| Crystal | Space group | Functional | Lowest q = 0 optical phonon frequency ν_opt (minus sign if imaginary) [1/cm] |
|---|---|---|---|
| tetragonal Al3Ni2Ru | No. 123 | PET-OMat-S (machine-learned potential) | 128.5 |